Simulation summary

Ag2HfSiO5 (Cmcm, #63) was studied in r2SCAN meta-GGA, where its density equals 7.21 g/cm3, its energy relative to competing phases equals 75 meV per atom and its crystal binding energy relative to isolated atoms equals 5.72 eV/atom. Nb5N2 (C2/c, #15) was studied in r2SCAN meta-GGA, where its formation enthalpy equals -0.87 eV/atom. Within r2SCAN+U, Ca3CuFe2O7 (Pmc21) is found to have a formation enthalpy of -2.28 eV/atom. Within r2SCAN meta-GGA, Ba2La2NiAs4 (P2_1/m, #11) is found to have a computed energy band gap of 0.00 eV. Within r2SCAN meta-GGA, MgTiNb2 (Fm-3m, #225) (remark: the magnetic order is undecided) is found to have a maximum local moment m_max of 1.05 Bohr magnetons, a μ_0M_s of 0.29 T, an abs((N_↑ − N_↓)/(N_↑ + N_↓)) at EF of 3 % and an energy gain of the FM state over the most stable alternative spin configuration of 3 meV per magnetic atom. Cu5Si2S (Cmcm, #63) was studied in r2SCAN meta-GGA, where its density equals 5.93 g/cm3, its energy relative to competing phases equals 150 meV per atom, its crystal binding energy relative to isolated atoms equals 4.03 eV/atom and its DOS(EF) equals 0.22 per eV per atom. Li13Mn4(PO4)3P4 (I-42m, #121) was studied in HSE06 hybrid DFT, where its maximum local moment m_max equals 4.17 Bohr magnetons, its μ_0M_s equals 0.00 T and its energy gain of the FM state over the most stable alternative spin configuration equals -377 meV per magnetic atom. Mn3MoN4 (P63/mmc) was studied in r2SCAN meta-GGA, where its formation enthalpy equals -0.61 eV/atom. Within r2SCAN meta-GGA, the (10-11) surface of Sc4NbS8 (R-3m, #166) is found to have a surface energy per unit area of 0.44 J m⁻². Within r2SCAN+rVV10, Rh2S3 (R-3c) is found to have a density of 6.20 g/cm3 and a crystal binding energy relative to isolated atoms of 4.82 eV/atom. Experimentally, Rh2S3 (Pbcn) has a cohesive energy of 4.61 eV per atom. Experimentally, Rh2S3 (orthorhombic, Pbcn) has a density of 6.4 g/cm³. NiGeO3 (R-3, #148) was studied in r2SCAN+U, where its bulk modulus equals 216 GPa. CuPdO2 (I4_1/amd, #141) was studied in r2SCAN+U, where its formation enthalpy equals -0.74 eV/atom. The (132) surface of ZnMn4O5 (I-4) was studied in r2SCAN+U, where its surface energy per unit area equals 1.11 J m⁻². Within AFQMC on cohesion (with the RPA's size correction), SrSiAs2 (I-42d, #122) is found to have an AFQMC atomization energy per atom of 3.77 eV/atom and a correlation fraction of the cohesive energy (E_coh^corr/E_coh) of 46 %. Cu7O3 (P4/mmm, #123) was studied in r2SCAN meta-GGA, where its volume equals 13.7 A^3/atom. The (061) surface of LaFeGeSi (Cmcm, #63) was studied in r2SCAN meta-GGA, where its surface energy per unit area equals 0.99 J m⁻². Sc2VON2 (Immm) was studied in derived from VASP (r2SCAN) and from the RPA on formation and cohesion (on r2SCAN's orbitals), where its RPA formation energy minus that of the density functional equals 0.15 eV/atom. Within r2SCAN+rVV10, Bi2Cd2Mn3In2Ga2Te8 (Pmm2) (remark: the magnetic order is undecided) is found to have a maximum local moment m_max of 4.36 Bohr magnetons, a μ_0M_s of 0.00 T and an energy gain of the FM state over the most stable alternative spin configuration of -73 meV per magnetic atom. Within HSE06 hybrid DFT, Ba2CePdO6 (Fm-3m, #225) is found to have a volume of 14.6 A^3/atom. Within r2SCANh, lithium manganese dioxide (LiMnO2) (P2_1/c, #14) is found to have a net magnetization of 0.00 μB per atom. Within r2SCAN+rVV10, Cr2GeTe3 (P2_1/m, #11) is found to have a volume of 24.9 A^3/atom. Within r2SCAN+U, Tl2NiGeO5 (P2_1/m, #11) is found to have a density of 7.85 g/cm3 and an energy relative to competing phases of 76 meV per atom. BaMn2BiAs (I4mm, #107) was studied in r2SCAN meta-GGA, where its formation enthalpy equals -0.75 eV/atom. V3In2Sn5 (Amm2, #38) was studied in r2SCAN meta-GGA, where its net magnetization equals 0.00 μB per atom. CdBeO2 (P-42_1m, #113) was studied in r2SCAN meta-GGA, where its volume equals 10.3 A^3/atom. NiAu2As2 (P-1) was studied in r2SCAN+rVV10, where its density equals 11.95 g/cm3, its energy relative to competing phases equals 28 meV per atom, its crystal binding energy relative to isolated atoms equals 3.88 eV/atom and its DOS(EF) equals 0.31 per eV per atom. Within r2SCAN+U, Ni3Mn2GeO8 (R3m, #160) is found to have a bulk modulus of 180 GPa. The (103) surface of beta-BaCu2S2 was studied in r2SCAN meta-GGA, where its ionization potential (IP) equals 3.50 eV. The (100) surface of NaHgAs (Pnma, #62) was studied in r2SCAN meta-GGA, where its surface energy per unit area equals 0.31 J m⁻². Mn3B (Pnma) (double counting: fixed, bands: r2scan, kelvin: 600) was studied in r2SCAN+DMFT at 600 K with a fixed double counting, paramagnetic, where its DMFT gap in the paramagnetic phase equals 0.0 eV, its DMFT persistent local moment equals 1.82 Bohr magnetons and its maximum instantaneous local moment along a single axis (DMFT) equals 2.62 Bohr magnetons. Within r2SCAN meta-GGA, K7LiSi8 (Pa-3) is found to have a net magnetization of 0.00 μB per atom. Li3LaGa2 (C2/m) was studied in r2SCAN meta-GGA, where its volume equals 19.9 A^3/atom.